First-principles data

amorphous Al2O3 with 7.2 F per nm², surface Al atom (bonded to 4 O and F; 6.3 Å below the adsorbate-free surface's top heavy atom) beside reacted AlMe3 (split into C2H6Al (on F) and CH3 (on Al)), coverage 0.90 per nm² by PBEsol ΔSCF on r2SCAN+rVV10 geometries (remark: its lab check passed, but had no case like this; one small patch, and a learned potential made the glass; the surface is metastable, as it has a lower form; other products may be lower) -> Al 2p3/2 binding energy shift relative to the substrate peak -0.44 eV